ZrNiCuZn (F-43m, #216), neutral Cu vacancy defect, 32-site supercell
functional: r²SCAN
electronic density of states near the Fermi level (within about 0.4 eV): 0.689 states/eV per atom

GdBi2O4Cl (P4/mmm), under -3% of biaxial strain in the (001) plane
functional: r²SCAN
maximum spin magnetic moment on a single atom: 6.874 μ_B

Ti5Ge3O (P6_3/mcm, #193), substitutional Mn on the Ti site (8-fold site), 1/20 substitution
functional: r²SCAN
electronic density of states near the Fermi level (within about 0.4 eV): 0.565 states/eV per atom

TiTaAl4 (I-4m2, #119), neutral N in an interstitial position, relative to the pure elements, supercell of 24 atoms
functional: DFT-LDA
remark: doubtful: it includes the strain energy of another functional's geometry
defect formation enthalpy ΔHf: -1.58 eV